First-principles data

Nb3Ni gate on amorphous HfSiO4
functional: r2SCAN with HSE06 band edges
remark: a learned potential made the glass; doubtful
φBp: 4.584 eV

GaN–amorphous Hf0.9Sr0.1O1.16N0.5 interface
functional: r2SCAN with hybrid band edges
remark: a learned potential made the glass
valence band discontinuity (barrier for holes from GaN into Hf0.9Sr0.1O1.16N0.5): -0.218 eV

Sn3Hf gate on amorphous Al2O3
functional: r2SCAN with HSE06 band edges
remark: a learned potential made the glass; doubtful
φBp: 4.082 eV

4H-SiC–amorphous Nb0.7Si0.3O2.35 interface
functional: r2SCAN with hybrid band edges
remark: a learned potential made the glass
valence band discontinuity (barrier for holes from 4H-SiC into Nb0.7Si0.3O2.35): 2.584 eV